Simulation summary

Formula	Space group	System	Method	Result
Mg4SiS6	Cc	-	r2SCAN meta-GGA	net magnetic moment μ 0.00 Bohr magnetons per atom
thallium calcium selenide (Tl2CaSe2)	No. 166	temperature: 300	derived from AMSET without the carriers' screening of phonons (r²SCAN's bands fitted to HSE06's, with spin-orbit coupling), and from the phonons' Boltzmann equation (r²SCAN+rVV10)	dimensionless figure of merit at 600 K, optimised over electron concentration, with the phonon thermal conductivity scaled from 300 K 0.65